Calculated properties

Zn₂GaO₂N [Cmc2₁] was studied in derived from HSE06, and from the study of self-trapping (r²SCAN, with the carrier's self-interaction removed), with any spin-orbit correction, where its calculated Eg (incl. any SOC shift) − STH level depth equals 2.15 eV. Y₆TeO₁₂ [R3̄] was studied in derived from HSE06, and from the study of self-trapping (r²SCAN, with the carrier's self-interaction removed), with any spin-orbit correction, where its calculated Eg (incl. any SOC shift) − STH level depth equals 2.72 eV. aluminum monosulfide [R3̄m] was studied in derived from HSE06, and from the study of self-trapping (r²SCAN+rVV10, with the carrier's self-interaction removed), with any spin-orbit correction, where its calculated Eg (incl. any SOC shift) − STH level depth equals 1.59 eV. BaGeTeO₆ [P6̄c2] was studied in derived from HSE06, and from the study of self-trapping (r²SCAN, with the carrier's self-interaction removed), with any spin-orbit correction, where its calculated Eg (incl. any SOC shift) − STH level depth equals 2.42 eV. Within derived from HSE06, and from the study of self-trapping (r²SCAN, with the carrier's self-interaction removed), with any spin-orbit correction, α-rubidium azide [I4/mcm] is found to have a calculated Eg (incl. any SOC shift) − STH level depth of 4.17 eV. Within derived from HSE06, and from the study of self-trapping (r²SCAN, with the carrier's self-interaction removed), with any spin-orbit correction, Bi₂₄V₂O₄₁ [P222] is found to have a calculated Eg (incl. any SOC shift) − STH level depth of 1.17 eV. Within derived from HSE06, and from the study of self-trapping (r²SCAN, with the carrier's self-interaction removed), with any spin-orbit correction, Na₂GeS₃ [P2₁/c] is found to have a calculated Eg (incl. any SOC shift) − STH level depth of 2.73 eV. Within derived from HSE06, and from the study of self-trapping (r²SCAN+rVV10, with the carrier's self-interaction removed), with any spin-orbit correction, beta-tellurium trioxide is found to have a calculated Eg (incl. any SOC shift) − STH level depth of 1.59 eV. trisodium phosphate [Pmn2₁] was studied in derived from HSE06, and from the study of self-trapping (r²SCAN, with the carrier's self-interaction removed), with any spin-orbit correction, where its calculated Eg (incl. any SOC shift) − STH level depth equals 3.43 eV. rubidium tellurite [P3̄] was studied in derived from HSE06, and from the study of self-trapping (r²SCAN, with the carrier's self-interaction removed), with any spin-orbit correction, where its calculated Eg (incl. any SOC shift) − STH level depth equals 3.36 eV. Ba2PBr [R-3m] was studied in derived from HSE06, and from the study of self-trapping (r²SCAN, with the carrier's self-interaction removed), with any spin-orbit correction, where its calculated Eg (incl. any SOC shift) − STH level depth equals 1.32 eV. Within derived from HSE06, and from the study of self-trapping (r²SCAN, with the carrier's self-interaction removed), with any spin-orbit correction, double perovskite barium indium tantalate is found to have a calculated Eg (incl. any SOC shift) − STH level depth of 4.44 eV. Within derived from HSE06, and from the study of self-trapping (r²SCAN+rVV10, with the carrier's self-interaction removed), with any spin-orbit correction, TlHP₂O₇ [P2₁/c] is found to have a calculated Eg (incl. any SOC shift) − STH level depth of 0.66 eV. Within derived from HSE06, and from the study of self-trapping (r²SCAN+rVV10, with the carrier's self-interaction removed), with any spin-orbit correction, cesium hydrosulfide [P2₁/m] is found to have a calculated Eg (incl. any SOC shift) − STH level depth of 1.77 eV. Within derived from HSE06, and from the study of self-trapping (r²SCAN, with the carrier's self-interaction removed), with any spin-orbit correction, PbZrO₄ [P2/c] is found to have a calculated Eg (incl. any SOC shift) − STH level depth of 1.88 eV. Within derived from HSE06, and from the study of self-trapping (r²SCAN+rVV10, with the carrier's self-interaction removed), with any spin-orbit correction, Ge₂N₃H [Cmc2₁] is found to have a calculated Eg (incl. any SOC shift) − STH level depth of 3.49 eV. Within derived from HSE06, and from the study of self-trapping (r²SCAN+rVV10, with the carrier's self-interaction removed), with any spin-orbit correction, Ba₂OSe [P4/nmm] is found to have a calculated Eg (incl. any SOC shift) − STH level depth of 2.07 eV. Within derived from HSE06, and from the study of self-trapping (r²SCAN, with the carrier's self-interaction removed), with any spin-orbit correction, Sr₂Zr₇O₁₆ [R3̄] is found to have a calculated Eg (incl. any SOC shift) − STH level depth of 3.90 eV. Within derived from HSE06, and from the study of self-trapping (r²SCAN, with the carrier's self-interaction removed), with any spin-orbit correction, ZnBeSi₂N₄ [I4̄] is found to have a calculated Eg (incl. any SOC shift) − STH level depth of 4.16 eV. Within derived from HSE06, and from the study of self-trapping (r²SCAN, with the carrier's self-interaction removed), with any spin-orbit correction, LiMgAsO₄ [Pnma] is found to have a calculated Eg (incl. any SOC shift) − STH level depth of 3.78 eV. Within derived from HSE06, and from the study of self-trapping (r²SCAN, with the carrier's self-interaction removed), with any spin-orbit correction, Be₂PN₃ [Cmc2₁] is found to have a calculated Eg (incl. any SOC shift) − STH level depth of 4.97 eV. Mg₃CdS₄ [P4̄3m] was studied in derived from HSE06, and from the study of self-trapping (r²SCAN+rVV10, with the carrier's self-interaction removed), with any spin-orbit correction, where its calculated Eg (incl. any SOC shift) − STH level depth equals 2.66 eV. Within derived from HSE06, and from the study of self-trapping (r²SCAN, with the carrier's self-interaction removed), with any spin-orbit correction, Ho3ScO6 [R-3] (remark: 4f levels left out) is found to have a calculated Eg (incl. any SOC shift) − STH level depth of 4.66 eV. zirconium silicate [I4₁/amd] was studied in derived from HSE06, and from the study of self-trapping (r²SCAN, with the carrier's self-interaction removed), with any spin-orbit correction, where its calculated Eg (incl. any SOC shift) − STH level depth equals 5.18 eV.